| Crystal | Space group | Case | Method | Result |
|---|---|---|---|---|
| β-Ga2O3 | C2/m | F on O's site next to interstitial H, charge 0, at a 3-fold site of O, C1 symmetry | PBEsol at r2SCAN's lattice | length of the shortest H–Ga bond at the defect center 1.623 Å; length of the shortest F–Ga bond at the defect center 1.950 Å |
| gallium nitride | - | P-H pair (P$_{\mathrm{N}}$–H$_{\mathrm{i}}$), Cs geometry, charge q = -1 | r²SCAN | length of the shortest H–Ga bond at the defect center 1.635 Å; net spin magnetic moment 0 Bohr magnetons |